First-principles data

When Pd2TiTe3 (space group P2_1/m) is calculated with r2SCAN+rVV10, the ε″ (interband, 3 eV) is 11 and the ε″ (interband, 5 eV) is 6.4.
When MgCuAg2 (space group Fm-3m) is calculated with DFT (r2SCAN), the ε″ (interband, 0.5 eV) is 36, the ε″ (interband, 0.75 eV) is 7.3, the ε″ (interband, 1 eV) is 2.8, the ε″ (interband, 1.25 eV) is 1.4, the ε″ (interband, 1.5 eV) is 0.80 and the ε″ (interband, 2 eV) is 0.38.